compound & system & functional & remark & C_Q (e²qQ/h) of ²H [MHz] & EFG asymmetry parameter η \\
\hline
non-crystalline InGaZnO4 & H atom (neighbours Ga at 1.63 Å (which has 4 O), In at 2.24 Å (5 O); nearest O at 2.49 and 2.52 Å) at an O vacancy holding one H (charge -1; as H on metal; the missing O was bonded to 2 Ga and 1 Zn; nearest metals In at 2.0 Å, In at 2.1 Å, In at 2.4 Å, Ga at 2.8 Å and Ga at 3.5 Å) & HSE06 on r2SCAN geometries & such values missed their lab check, which had only other elements; a learned potential made the glass; it may ionize in a larger cell; metals trap two of the electrons, and in HSE06 such forms are almost never as stable as charge +1 & 0.049 & 0.26 \\